Computed values

r²SCAN with semicore states run on amorphous InGaZnO4 (cooled at 270 K/ps), Zn atom (bonded to 4 O at 1.92 to 2.03 Å), defect-free, quenched sample 3 (remark: such values missed their lab check; a learned potential made the glass) finished: ⁶⁷Zn quadrupolar coupling constant C_Q = 20.8 MHz